Calculated properties

According to GGA-PBEsol, SrBaTi2O6 (P4/mmm) (+2% biaxial strain in the (001) plane) has a volume of 12.5 Å^3/atom.
According to RPBE, W3AlC2 (P63/mmc) has a near-Fermi-level density of states (DOS, window half-width ≈ 0.4 eV) of 0.655 states/eV per atom.
At the PBE0 level, WZ AlAs shows a calculated electronic band gap of 3.05 eV. Measurements on AlAs (F-43m) find a band gap of 2.16 eV (298 K).
According to GGA-PBEsol, Sn2ZrTiO6 (R3m, No. 160) has an a-axis length of 5.711 angstrom, a lattice parameter c of 14.18 angstrom, a density of 5.877 g/cm^3 and a ⟨d_NN⟩ of 2.001 angstrom.